Calculated properties

According to PET-OMAD-S (machine-learned potential), NbTa2Mo3 (Amm2) has a mean atomic volume of 16.4 Å³/atom.